A free-standing 2D crystal of WReO6 (biaxial strain ε∥ = +4.8%) was studied in r2SCAN, where its energy relative to the unstrained structure equals 80.27 meV/atom and its average in-plane stress (tensile positive) equals 13.91 N/m.
WO3 (tungstic oxide) (Pm-3m) (ε = -4.5% along [001], all other strain components zero) was studied in vdW-DF-cx, where its energy relative to the unstrained structure equals 67.61 meV/atom and its uniaxial stress σ (positive in tension) equals -37.07 GPa.